Task: estimate the vdW-DF-C09 result for hexagonal La<sub>7</sub>Sc (P-6m2, #187).
Answer: density of electronic states g(E) within roughly 0.4 eV on either side of the Fermi level 1.753 states/eV per atom

Q: What does r2SCAN+D3(BJ) give for a neutral missing C atom (VC) (next to 1 B) in monoclinic Nb<sub>6</sub>BC<sub>3</sub> (C2, #5) (30 atoms per supercell, pure elements as reference)?
A: The defect formation enthalpy ΔH<sub>f</sub> is 1.3 eV.

Q: What does HSE06@PBE give for the pyrite-type zinc diselenide (1 1 0) surface (d<sub>slab</sub> = 6.7 Å)?
A: The calculated min. direct gap is 1.577 eV.

Task: estimate the HSE06+D3(BJ) result for a Sb atom occupying a S lattice site (SbS) (site 1 of 3) in trigonal TiSnS<sub>3</sub>Se (P3m1, #156) (doped at 1 in 12, biaxially strained by +1.6% in the (0001) plane).
Answer: calculated energy separation between the highest filled and lowest empty states 0.000 eV, total spin moment m<sub>s</sub> of the cell 1 Bohr magnetons and maximum atom-resolved spin moment 0.299 Bohr magnetons

Task: estimate the HSE03 result for a (11-20)-oriented film of LiSn<sub>2</sub>As<sub>2</sub> (film thickness ~8 Å) (remark: doubtful: this k-mesh is coarse for a metal).
Answer: work function 4.0 eV

Task: estimate the rev-vdW-DF2 result for a nanosheet of hexagonal boron nitride (BN) (P-6m2, #187) (2L) (remark: doubtful).
Answer: CBM depth below vacuum 1.6 eV
Measurements on BN (cubic, F-43m) find an electron affinity of -0.3 eV.

Task: estimate the LDA result for galena (lead sulfide) (Fm-3m, #225) (remark: doubtful).
Answer: Hill-averaged shear modulus G<sub>H</sub> 36.69 GPa, aggregate Young's modulus Y (VRH) 92.91 GPa, elastic constant C<sub>11</sub> 163.4 GPa, elastic constant C<sub>12</sub> 17.66 GPa, elastic constant C<sub>44</sub> 22.29 GPa and polycrystalline Poisson's ratio ν (Hill average) 0.266
In the lab, it shows a shear modulus of 33 GPa (cubic, polycrystal, 293 K), a Young's modulus of 83.3 GPa (galena, isotropic mean value for mineral), a C11 of 127 GPa (rock salt, 300 K), a C12 of 29.8 GPa (galena, single crystal, 298 K), a C44 of 25 GPa (single crystal) and a Poisson's ratio of 0.27 (polycrystal, PECS sintered).

Task: estimate the PBEsol result for the tetragonal Cu<sub>2</sub>Zn (1 0 0) surface (I4/mmm, #139) (d<sub>slab</sub> = 5.3 Å).
Answer: average nearest-neighbor distance 2.446 angstrom, extent of the slab's atomic coordinates along the surface normal 3.884 angstrom and min. internuclear distance 2.399 angstrom

Q: What does vdW-DF-C09 give for a nanosheet of trigonal Sn<sub>3</sub>GeS<sub>4</sub>Se<sub>4</sub> (P3m1, #156) (1 layer thick) (remark: doubtful: it includes the strain energy of another functional's geometry)?
A: The E<sub>f</sub> is -0.3 eV/atom.

Task: estimate the r2SCAN result for a nanosheet of Pt<sub>4</sub>SeS<sub>3</sub>Te<sub>4</sub> (remark: doubtful).
Answer: average electron effective mass 1.19 mₑ

Q: What does PBE+D3(BJ) give for NbMoSe2Te2 (P-6m2) (remark: doubtful)?
A: The density of electronic states g(E) within roughly 0.4 eV on either side of the Fermi level is 0.514 states/eV per atom.

Task: estimate the PBE result for CsRbSb4S8 (P1).
Answer: mean separation ⟨d⟩ between rubidium and its 9 closest neighbors 3.636 angstrom

Q: What does PBEsol give for monoclinic Ga<sub>2</sub>Al<sub>3</sub>P<sub>4</sub>As (Cm, #8)?
A: The polycrystalline longitudinal sound velocity is 6.590 km/s, the v<sub>t</sub> (polycrystal) is 3.743 km/s and the Debye temperature from elastic wave velocities is 450.6 K.

Task: estimate the revPBE result for the orthorhombic NbIrGe (0 1 0) surface (Pnma, #62) (d<sub>slab</sub> = 7.8 Å).
Answer: work function 4.5 eV

Q: What does PBE give for orthorhombic ordered W<sub>0.8</sub>Mo<sub>0.2</sub>N (Amm2, #38)?
A: The density of electronic states g(E) within roughly 0.4 eV on either side of the Fermi level is 0.523 states/eV per atom.

Task: estimate the PBE result for the alpha-quartz silica (0001) surface (d<sub>slab</sub> = 7.4 Å).
Answer: average nearest-neighbor distance 1.592 angstrom, extent of the slab's atomic coordinates along the surface normal 6.664 angstrom and min. internuclear distance 1.526 angstrom